Calculated properties

At the rev-vdW-DF2//r²SCAN+rVV10 level, GeH4 adsorbed on amorphous SiO2 with 4.1 OH per nm² (1.45 nm² cell) (remark: not checked against measurements; one patch of a glass that a learned potential made; the reference surface relaxed to a lower form; the slab has a lower form) shows an energy of molecular adsorption, with negative values meaning bound of -0.29 eV.